[r2SCAN on r2SCAN+rVV10 geometries] (100) surface of Si0.5Ge0.5 with each dimer capped by OH at silicon and H at germanium, the groups alternating sides along the row, adsorbed product of the step O-H* + ZnEt2 → O-ZnEt* + C2H6, coverage 0.82 × 10¹⁴ cm⁻² (remark: one random arrangement of the alloy; the product may have lower forms): shift of the vacuum level by the adsorbate (relative to the adsorbate-free surface) = -0.21 eV
[r2SCAN on r2SCAN+rVV10 geometries] (101)-oriented α-cristobalite SiO2 with a single-silanol surface concentration of 4.9 × 10¹⁴ cm⁻², adsorbed product of the step O-H* + PO(OMe)3 → O-PO(OMe)2* + MeOH, coverage 0.61 × 10¹⁴ cm⁻² (remark: the product may have lower forms): shift of the vacuum level by the adsorbate (relative to the adsorbate-free surface) = -0.18 eV
[r2SCAN on r2SCAN+rVV10 geometries] bare amorphous Al2O3, reacted EtOH (split into C2H5O (on Al) and H (on O)), coverage 0.90 per nm² (remark: one small patch, and a learned potential made the glass; other products may be lower): shift of the vacuum level by the adsorbate (relative to the adsorbate-free surface) = -0.25 eV